the aqueous reaction Si(OH)₂NH(SiH₂NH)₂ (ring cluster model of silicon nitride) + HF₂⁻ with Si–N cleavage at Si(OH)₂-NH (associative attack at 1 molar etchant, with 3 more water molecules included explicitly) was studied in LC-ωPBE-D3(BJ)/SMD//B3LYP-D4 (remark: this method missed its lab check; ωB97M-V's Si-N barriers are far below those from measured etch rates), where its ΔG‡ at 25 °C (maximum rise in G from the reactants or any prior minimum) equals 63.5 kJ mol⁻¹ and its log₁₀(k_TST/s⁻¹) per bond (25 °C, [etchant] = 1 M) equals 1.7.
A surface Si atom (bonded to H, 3 Co and 3 Si, and to Si of the adsorbate; 0.1 Å below the adsorbate-free surface's top heavy atom) beside reacted SiH2Cl2 (split into ClH2Si (on Co and Si) and Cl (on Co and Si)) on CoSi₂(111) (bare, Si-Co-Si termination) (0.91 nm⁻² coverage) was studied in r2SCAN+rVV10 (remark: other products may be lower), where its interatomic distance between bonded Si and H atoms equals 1.62 Å, its d_min(Si–Co) equals 2.23 Å, its maximum bond distance r_max(Si–Co) equals 2.29 Å, its minimum Si–Si bond length equals 2.52 Å, its length of the longest silicon–silicon bond equals 2.60 Å and its d(Si_surf–Si_ads) equals 2.44 Å.
Within DFT-r2SCAN, an O atom (neighbours Ga at 1.90 Å (which has 5 O), In at 2.20 Å (5 O), In at 2.23 Å (6 O), In at 2.34 Å (5 O); 3.64 Å from the defect) at an O vacancy holding one H (charge -1; as H on metal; the missing O was bonded to 1 In and 2 Ga; nearest metals Ga at 1.9 Å, Ga at 2.0 Å, In at 2.2 Å, In at 3.1 Å and Ga at 3.2 Å) in amorphous In-Ga oxide (In:Ga = 1:1) (remark: not checked against measurements; a learned potential made the glass; it may ionize in a larger cell; metals trap two of the electrons, and in HSE06 such forms are almost never as stable as charge +1; without the cell's charged background, about 0.2 eV higher per unit of positive charge; with the core hole its sign may differ) is found to have an initial-state contribution to the O 1s binding energy shift from the average over O atoms in the defect-free film of 0.00 eV and an initial-state oxygen 1s core-electron binding energy minus that of the same atom without the defect of -0.29 eV.
Within DFT-r2SCAN, Ti-alloyed polar Pca2₁ ZrO₂ with Ti on 3.12% of cation sites (fully relaxed, one Zr₃₁TiO₆₄ SQS, lowest unconstrained polarization switching pathway found for 32 f.u.) (remark: not checked against measurements; its saddle is one of uniform reversal) is found to have a polarisation switching barrier of 33.9 meV per formula unit.
Within PBE0-D3(BJ)/SMD//B3LYP-D4, Si–O bond cleavage in Si(OH)F₂-OSiH₃ (a cluster model of SiO₂) by HCl in aqueous solution (3 additional explicit water molecules, 1 M preassociated etchant, associative pathway) (remark: this method missed its lab check) is found to have a ΔG‡ at 25 °C (maximum rise in G from the reactants or any prior minimum) of 89.3 kJ mol⁻¹ and a log10 of the pseudo-first-order Eyring rate constant per bond in s⁻¹ at 25 °C and 1 mol/L preassociated etchant of -2.9.
perovskite SrTiO3 with 2 La for Sr and 2 Al for Ti in 8 formula units (one quasi-random cell, stress-free) was studied in DFT-PBEsol (remark: not checked against measurements), where its relative energy ΔE referenced to 0.75 perovskite SrTiO₃ and 0.25 perovskite LaAlO₃ equals 28.7 meV per formula unit.
The reaction O-[C6H15Si]* + MoCl5 → O-MoCl4* + [C6H15Si]Cl at a full inhibitor layer of (tert-butyl)(dimethylamino)dimethylsilane (bound by SiMe2(tBu)(NMe2) + H* → SiC6H15* + C2H7N; 2.1 per nm²) on amorphous SiO₂ with 4.1 OH/nm² (supercell area 1.45 nm², p_gas = 10 Pa) was studied in transition-state theory on optB88-vdW//r2SCAN+rVV10 (remark: not checked against measurements; a higher saddle may lie on the way; one patch of a glass that a learned potential made; the slab has a lower form; with estimated vibrations), where its log10 k_fwd (k_fwd in s⁻¹, adsorbed reactant) at 400 °C equals -11.5.
a free-standing (100) slab of antipolar orthorhombic (Pbca) ZrO₂ with 6 cation layers (4 adsorbed H₂O per face per 27 Å² surface unit cell, indices based on a 10.1 × 5.3 × 5.1 Å unit cell) was studied in HSE06 on r2SCAN+rVV10 geometries (remark: this method missed its lab check; some molecules are loosely bound and turn easily; sensitive to the arrangement of H; the k-mesh can miss a band edge), where its ionization energy from the bulk VBM averaged over both surfaces equals 8.79 eV.
the gas-phase ion-pair formation e⁻ + iPrNH2 → (CH3)2CNH2⁺ + H⁻ + e⁻ (parent molecule: isopropylamine) was studied in PBE0-D3(BJ)//ωB97X-D3(BJ) (remark: not checked against measurements), where its thermochemical onset at 0 K equals 8.35 eV.
Within r2SCAN-D4//PBE0-D3(BJ), the gas-phase reaction Ga(dmamp) → Ga + dmamp (dmamp: 1-dimethylamino-2-methyl-2-propoxo) (remark: not checked against measurements) is found to have a bond-breaking enthalpy at 298 K of 397.4 kJ mol⁻¹.
the Br_Sc defect 4.9 Å beneath the Al/Sc-terminated (111) surface of Al₃Sc (off-site relaxation of Br) was studied in BEEF-vdW on rescaled rev-vdW-DF2 geometries (remark: the same calculation in rev-vdW-DF2 missed its lab check on pure metals), where its ΔE for host + HBr(g) → host with Br replacing one Sc + ½ H₂(g) + Sc(s) equals 4.83 eV.
InAs (F-43m) with Si on 3.12% of the In sites (5.6×10²⁰ cm⁻³) (periodic array of neutral dopants, at the undoped r2SCAN+rVV10 lattice, no spin-orbit coupling) was studied in TASK on r2SCAN geometries (remark: not checked against measurements), where its Fermi level relative to the conduction band minimum in the rigid-band model of the undoped host with the same number of electrons equals 1.256 eV and its N(EF) of the undoped host with rigid bands filled to the same electron concentration equals 3.1e+21 per eV per cm³.